Computed values

r2SCAN meta-GGA predicts that Sr2Au2In3 (C2/m) has a density of states at the Fermi energy including spin-orbit interaction of 0.53 per eV per atom. r2SCAN meta-GGA predicts that Ir11Zn6B5 (Pmm2, No. 25) has a density of states at the Fermi energy including spin-orbit interaction of 0.26 per eV per atom and a cohesive energy including spin-orbit coupling of 5.30 eV atom⁻¹. r2SCAN meta-GGA gives SrIrCuSi2 (I-4m2) a bulk modulus B of 97 GPa. r2SCAN meta-GGA predicts that La2CoPd3Ge4 (P4mm, No. 99) has an unscreened intraband plasma energy of 3.90 eV, a lowest principal unscreened plasma frequency of 2.27 eV, a lowest plasmon energy ħω_pl of 14.36 eV, a plasmonic figure of merit −ε′/ε″ at 633 nm of 0.09, a solar absorptance of an opaque sample of 43 % and a light transmittance τ_v of a 10 nm layer of 37 %. r2SCAN meta-GGA predicts that Ca2ScSbO6 (P21/c) has a volume per atom of 12 Å^3/atom. r2SCAN meta-GGA gives Mg2Pt8Sb (P4/mmm, No. 123) a Re(ε) at 633 nm of -14 and an Im(ε) at 633 nm of 31. r2SCAN meta-GGA gives Hf2PdCu3 (P4mm, No. 99) a saturation magnetisation μ_0M_s of 0.025 T and a Fermi-level spin polarization of 16 %. r2SCAN meta-GGA predicts that Sc3Pt4Sn4 (Immm, No. 71) has a partial DOS of Sc 3d states at E_F per eV and Sc atom of 0.71, a partial DOS of Pt 5d states at E_F per eV and Pt atom of 0.23, a partial DOS of Sn 5s states at E_F per eV and Sn atom of 0.016 and a partial DOS of Sn 5p states at E_F per eV and Sn atom of 0.28. r2SCAN + spin-orbit coupling gives RbLaMgBr6 (P-31c, No. 163) a valence-band spin splitting of 0.00 meV, a valence-band spin-splitting coefficient α of 0.00 eV Å, a CB spin splitting of 0.00 meV and a spin-splitting parameter α of the conduction band of 0.00 eV Å. r2SCAN meta-GGA predicts that Fe4CoGe2 (R-3m, No. 166) has an ε_2 at 0.5 eV excluding the intraband (Drude) term of 44, an ε_2 at 0.75 eV excluding the intraband (Drude) term of 26, an ε_2 at 1 eV excluding the intraband (Drude) term of 19, an ε_2 at 1.25 eV excluding the intraband (Drude) term of 18, an ε_2 at 1.5 eV excluding the intraband (Drude) term of 20 and an ε_2 at 2 eV excluding the intraband (Drude) term of 21. r2SCAN meta-GGA gives CrSb2O2Se3 (I4/mmm) a d_NN(Sb–O) of 2.25 Å and a d_NN(Cr–Se) of 2.49 Å. r2SCAN+rVV10 shifted to the HSE06 gap gives InSeBr (indium selenide bromide) (C2/m, No. 12) a calculated offset of the absorption onset above the band gap of 0.13 eV, a photon energy at which the direct absorption coefficient reaches 10 μm⁻¹ of 3.52 eV, a direct absorption coefficient at 589 nm of 0.00 per μm and an ideal solar cell efficiency for a 0.5 μm thick absorber with direct absorption only of 13.4 %.